First-principles data

formula, space group, case, theory, incompressibility [GPa]
Ta3Ge, Pm-3n, on the lattice of Ta3Sn, PBEsol, 142